First-principles data

formula; space group; case; functional; remark; result
N1 W1; Pm-3m; Hf in solid solution, chemical potentials bounded by the elemental phases or spontaneous vacancy formation, competing compounds not considered; RPBE on r2SCAN geometries; "not checked against measurements; this route is in doubt"; "equilibrium activation energy for diffusion by the interstitial mechanism, relative to its most stable site (W-rich limit) 6.04 eV; equilibrium activation energy for diffusion by the interstitial mechanism, relative to its most stable site (N-rich limit) 6.44 eV"
Mo1 N1; Pnma; Ga in solid solution, chemical potentials bounded by the elemental phases or spontaneous vacancy formation, competing compounds not considered; PBEsol on r2SCAN geometries; "not checked against measurements; the perfect host can distort, which makes this less sure; this route is in doubt"; "equilibrium activation energy for diffusion by the interstitial mechanism, relative to its most stable site (Mo-rich limit) 7.45 eV; equilibrium activation energy for diffusion by the interstitial mechanism, relative to its most stable site (N-rich limit) 8.52 eV"
C1 Zr1; Fm-3m; Os in solid solution, chemical potentials bounded by the elemental phases or spontaneous vacancy formation, competing compounds not considered; RPBE on r2SCAN geometries; not checked against measurements; "equilibrium activation energy for diffusion by the interstitial mechanism, relative to its most stable site (Zr-rich limit) 5.69 eV; equilibrium activation energy for diffusion by the interstitial mechanism, relative to its most stable site (C-rich limit) 6.57 eV"
B2 Hf1; P6/mmm; V in solid solution, chemical potentials bounded by the elemental phases or spontaneous vacancy formation, competing compounds not considered; PBEsol on r2SCAN geometries; "not checked against measurements; may not be converged with the cell's size; this route is in doubt"; "equilibrium activation energy for diffusion by the interstitial mechanism, relative to its most stable site (Hf-rich limit) 10.44 eV; equilibrium activation energy for diffusion by the interstitial mechanism, relative to its most stable site (B-rich limit) 13.68 eV"
N1 V1; P-6m2; Mo in solid solution, chemical potentials bounded by the elemental phases or spontaneous vacancy formation, competing compounds not considered; PBEsol on r2SCAN geometries; "not checked against measurements; this route is in doubt"; "equilibrium activation energy for diffusion by the interstitial mechanism, relative to its most stable site (V-rich limit) 12.04 eV; equilibrium activation energy for diffusion by the interstitial mechanism, relative to its most stable site (N-rich limit) 14.80 eV"
Rh1 Si1; Pnma; Ni in solid solution, chemical potentials bounded by the elemental phases or spontaneous vacancy formation, competing compounds not considered; PBEsol on r2SCAN geometries; not checked against measurements; "equilibrium activation energy for diffusion by the interstitial mechanism, relative to its most stable site (Rh-rich limit) 2.20 eV; equilibrium activation energy for diffusion by the interstitial mechanism, relative to its most stable site (Si-rich limit) 3.97 eV"
C1 Hf1; Fm-3m; Na in solid solution, chemical potentials bounded by the elemental phases or spontaneous vacancy formation, competing compounds not considered; optB86b-vdW on r2SCAN geometries; not checked against measurements; "equilibrium activation energy for diffusion by the interstitial mechanism, relative to its most stable site (Hf-rich limit) 3.44 eV; equilibrium activation energy for diffusion by the interstitial mechanism, relative to its most stable site (C-rich limit) 4.86 eV"
Ta; P42/mnm; dissolved Zn; PBEsol on r2SCAN geometries; the same calculation in r2SCAN missed its lab check; equilibrium E_a for interstitial diffusion, from the ground-state site 3.75 eV